Crystal  System  Functional  Remark  ¹⁷O QCC (C_Q) [MHz]  Quadrupolar asymmetry parameter ηQ
a-InGaZnO4 (cooling rate 3 K/ps)  O atom (bonded to 1 Ga and 2 Zn at 1.80 to 1.95 Å), defect-free, quenched sample 1  r²SCAN  such values missed their lab check; a learned potential made the glass  2.78  0.08